Compound & Symmetry & System & Functional & Remark & Result \\
\hline
a-GaZnO (Ga:Zn = 2:1) & - & O atom (of a hydroxyl; neighbours Zn at 2.03 Å (which has 4 O), Ga at 2.09 Å (5 O), Zn at 2.09 Å (4 O); H at 0.973 Å; 0.97 Å from the defect) at interstitial H (charge +1; as a hydroxyl; nearest metals Ga at 2.3 Å, Zn at 2.5 Å, Zn at 2.5 Å, Ga at 2.9 Å and Ga at 3.1 Å) & r2SCAN meta-GGA & such values missed their lab check; a learned potential made the glass & C_Q (e²qQ/h) of ¹⁷O -5.13 MHz; electric field gradient asymmetry parameter 0.52 \\
AlN(10-10), with one F on each top Al and one H on each top N & - & N atom (bonded to 2 C and Hf; one of 3 alike) of intact adsorbed Hf(NMe2)4, adsorbed at an areal density of 1.08/nm² & r2SCAN ΔSCF on r2SCAN+rVV10 geometries & its lab check passed, but had no case like this & N 1s binding energy (referenced to the vacuum level of the adsorbate-free surface, calibrated to one measured line) 403.59 eV; N 1s BE shift from the substrate signal 0.14 eV; N 1s core-level shift excluding final-state screening, relative to the same line of the substrate -0.46 eV; core-hole screening contribution to the N 1s BE shift relative to the substrate signal 0.60 eV \\
wurtzite GaN & P63mc & Al on Ga's site next to Zn on Ga's site, charge 0, spin 1/2, about C1 symmetry, nucleus: N with 3 Ga at 1.95 Å and 1 Zn at 2.24 Å, with the most spin & HSE06 hybrid DFT & - & isotropic hyperfine parameter A$_{iso}$ of ¹⁴N 22.7 MHz; nitrogen-14 anisotropic hyperfine parameter (A∥ − a)/2 28.1 MHz; C$_Q$(¹⁴N) 3.91 MHz; asymmetry parameter η 0.00; Voronoi spin population of the atom 0.588 electrons; l = 0 projected spin population in the atom's PAW sphere 0.016 electrons \\
near-interfacial V_O in an amorphous La$_2$O$_3$/SiO$_2$ bilayer, both layers amorphous & - & 1.2 Å into the amorphous SiO2 from interface 1, total charge 0, reaction: Si-Si + H2O → Si-OH + H-Si & r2SCAN+rVV10 & one path at one site in one model; not checked against measurements & final-state energy, E$_{FS}$, with the bare neutral site and H$_2$O in the gas phase as the energy zero -1.96 eV \\
amorphous multicomponent oxide with In, Ga and Zn cations in a mole ratio of 2:3:1 & - & O atom (bonded to 2 Ga and 1 Zn; 2.76 Å from the defect) at interstitial H (charge -1; as a hydroxyl; nearest metals Zn at 2.3 Å, Ga at 2.5 Å, In at 2.7 Å, In at 3.0 Å and Ga at 3.1 Å) & r2SCAN meta-GGA & such values missed their lab check; a learned potential made the glass; it may ionize in a larger cell; metals trap two of the electrons, and in HSE06 such forms are almost never as stable as charge +1; includes a lasting rearrangement of the glass & C_Q (e²qQ/h) of ¹⁷O 5.01 MHz; electric field gradient asymmetry parameter 0.43 \\
initially bare cubic TaN(100), then modified (added O: 10.4 per nm²) & - & recoil ejection of O from the surface, kick along the outward normal to the O atom, which has 2 O-Ta bonds to the surface and is outermost, 0.77 nm² cell at 0 K & r2SCAN molecular dynamics & not checked against measurements & outward kinetic energy of the emitted oxygen atom far from the surface, estimated for a recoil of 9.677 eV 0.36 eV; outward kinetic energy of the emitted oxygen atom far from the surface, estimated for a recoil of 12.58 eV 3.40 eV \\
t-HfO$_2$ (110) slab in vacuum (P42/nmc, 8 cation layers) & - & hkl relative to a 3.6 Å × 3.6 Å × 5.2 Å cell, unpassivated & r2SCAN+rVV10 & not checked against measurements; it may have no barrier to the lower form; only metastable & vertical distance from cation layer 1 to cation layer 2, counted from the face where the vacuum level is higher 2.606 Å; vertical distance from cation layer 2 to cation layer 3, counted from the face where the vacuum level is higher 2.566 Å; vertical distance from cation layer 3 to cation layer 4, counted from the face where the vacuum level is higher 2.543 Å; vertical distance from cation layer 4 to cation layer 5, counted from the face where the vacuum level is higher 2.525 Å; vertical distance from cation layer 5 to cation layer 6, counted from the face where the vacuum level is higher 2.551 Å; vertical distance from cation layer 6 to cation layer 7, counted from the face where the vacuum level is higher 2.571 Å \\
amorphous SiO$_2$ with 4.1 OH/nm² & - & band of the O-H stretch of weakly hydrogen-bonded OH bonded to Si (one mode per cell) at the reacting site after the step O-H* + SiH3(NiPr2) → O-SiH3* + HNiPr2, A$_{cell}$ = 1.5 nm² & r2SCAN+rVV10 & such values missed their lab check in r2SCAN+rVV10; one small patch, and a learned potential made the glass; the product may have lower forms & vibrational frequency in the harmonic approximation 3753 1/cm; harmonic frequency with H replaced by D 2734 1/cm \\
zircon-type ZrSiO$_4$ & - & N–N complex (N$_\text{O}$–N$_\text{O}$), defect charge of 0 & r2SCAN meta-GGA & - & O Bader charge (one atom, 5.5 Å from the defect center) -1.48 e; Zr Bader charge (one atom, 5.7 Å from the defect center) 2.75 e \\
Al$_3$Sc & No. 221 & L1_2 structure, uniaxial compression along [110], all other stress components relaxed & r2SCAN meta-GGA & - & relative volume change at 12% compressive strain -8.4 %; relative volume change at 14% compressive strain -9.6 %; relative volume change at 16% compressive strain -11.4 % \\
second transition structure along the aqueous reaction pathway for F⁻-mediated Ge–O scission in GeO$_2$ modeled as a Ge(OH)$_3$-OGe(OH)$_3$ cluster & - & 6 further explicit waters, etchant at 1 mol/L, associative path; at this point: Ge-O breaks & B3LYP-D4/C-PCM & - & r(Ge–O_leaving) 2.716 Å; magnitude of the unstable-mode frequency 83 1/cm \\
Ti at the Σ3 (112)[1-10] symmetric tilt grain boundary (coherent twin) in bcc W & - & substituting for W, 1.36 solute atoms per nm² & PBEsol + Landauer transport & the same calculation in r2SCAN missed its lab check on pure metals' clean boundaries; the solute hardly binds there; the solute's site lies off the boundary plane; the functionals differ widely on the added resistance; may not be converged & additional specific resistance due to the solute 0.074 fΩ m²; RA product 1.04 fΩ m²; mean electron reflection probability 48.9 %; area-normalized Landauer conductance 0.4713 ×10¹⁵ S/m² \\
a-InGaO (In:Ga = 2:1) & - & O atom (bonded to 2 In and 2 Ga; 2.52 Å from the defect) at an O vacancy holding two H (charge 0; as two H on metals; the missing O was bonded to 2 In and 2 Ga; nearest metals In at 1.9 Å, Ga at 2.1 Å, In at 2.1 Å, Ga at 2.9 Å and Ga at 3.4 Å) & HSE06 on r2SCAN geometries & such values missed their lab check; a learned potential made the glass; includes a lasting rearrangement of the glass & C_Q (e²qQ/h) of ¹⁷O 0.77 MHz \\
freestanding (110)-oriented rutile TiO$_2$ (P42/mnm) film 6 cation layers thick & - & dopants in the second cation layer: 2 La for Ti and 1 O vacancy in a bare 2×1 cell of 38 Å² & r2SCAN+rVV10 & not checked against measurements & solution energy (taking up hexagonal La2O3 and giving off rutile TiO2) 0.557 eV per La; vacuum-level step change ΔΔE_vac (doped minus undoped, dopant side minus opposite side) 0.03 eV \\
perovskite BaZrO3 with 1 Ba for Zr and 1 O vacancy in 8 formula units & - & lowest arrangement found, stress-free, space group P1 & r2SCAN+rVV10 & not checked against measurements & O-projected weight of the valence band edge 0.87; Ba-projected weight of the valence band edge 0.08; Zr-projected weight of the valence band edge 0.05; Zr character of the CBM 0.90; Ba character of the CBM 0.06 \\
O adsorbed on clean Ag(111), coverage 3.5 nm⁻² & - & A = 0.86 nm² per surface cell & r2SCAN+rVV10 & this method missed its lab check on level shifts & electron work function 5.68 eV; work function change relative to the unmodified surface 1.18 eV \\